First-principles data

Q: What does PET-OMat-S (machine-learned potential) give for a (010)-oriented AuAg5Zn6 surface [Cmmm] (13.1 Å slab)?
A: The surface energy per unit area is 0.71 J m⁻².

Q: What does HSEsol give for a (010)-oriented HfRuSi surface [Pnma] (4.0 Å slab) (remark: doubtful: it includes the strain energy of another functional's geometry)?
A: The surface energy per unit area is 2.88 J m⁻².

Task: estimate the MACE-MPA-0 (machine-learned potential) result for a (110)-oriented Ir2InGa surface [P4/mmm] (6.3 Å slab).
Answer: surface energy per unit area 1.44 J m⁻²

Task: estimate the r2SCAN+rVV10 result for a (100)-oriented VWMoGe6 surface [Fmm2] (9.3 Å slab) (remark: doubtful: it includes the strain energy of another functional's geometry).
Answer: surface energy per unit area 1.95 J m⁻²

Q: What does DFT (PBEsol) give for a (110)-oriented Hf2ZrCo3 surface [P4/mmm] (4.4 Å slab)?
A: The surface energy per unit area is 1.72 J m⁻².

Q: What does MACE-MPA-0 (machine-learned potential) give for the (100) surface of Ti3CN2 [P4/nmm] (4.5 Å film)?
A: The surface energy per unit area is 3.09 J m⁻².

Task: estimate the HSE06 hybrid DFT result for a (11-20)-oriented Sc4SnC2Se surface [P-6m2] (6.8 Å slab) (remark: doubtful: it includes the strain energy of another functional's geometry).
Answer: surface energy per unit area 1.44 J m⁻²

Q: What does HSE06 hybrid DFT give for a (10-11)-oriented CaMg2P2O8 surface [P-3] (3.8 Å slab)?
A: The surface energy per unit area is 0.52 J m⁻².

Q: What does r2SCAN meta-GGA give for the (010) surface of TiSi [Cmmm] (6.2 Å film)?
A: The surface energy per unit area is 1.15 J m⁻².

Task: estimate the PET-OMat-S (machine-learned potential) result for a (11-20)-oriented InAl3N2As2 surface [P3m1] (7.3 Å slab).
Answer: surface energy per unit area 0.34 J m⁻²

Q: What does r2SCAN meta-GGA give for a (110)-oriented BaSrAl2 surface [Cmcm] (8.8 Å slab)?
A: The surface energy per unit area is 0.66 J m⁻².

Q: What does r2SCAN meta-GGA give for a (110)-oriented GaAlNAs surface [P2221] (3.6 Å slab)?
A: The surface energy per unit area is 0.21 J m⁻².

Task: estimate the HSE06 hybrid DFT result for a (110)-oriented Sc4RuPd3 surface [P4/mmm] (11.3 Å slab) (remark: doubtful: it includes the strain energy of another functional's geometry).
Answer: surface energy per unit area 1.55 J m⁻²

Q: What does r2SCAN meta-GGA give for the (10-10) surface of Ti2Ge [P63/mmc] (11.6 Å film)?
A: The surface energy per unit area is 2.18 J m⁻².

Q: What does DFT (PBEsol) give for a (010)-oriented Mn3Ru2CoAs3 surface [Amm2] (16.5 Å slab)?
A: The surface energy per unit area is 1.90 J m⁻².

Task: estimate the r2SCAN meta-GGA result for a (100)-oriented BaPt4Si4 surface [I4/m] (16.9 Å slab).
Answer: surface energy per unit area 1.27 J m⁻²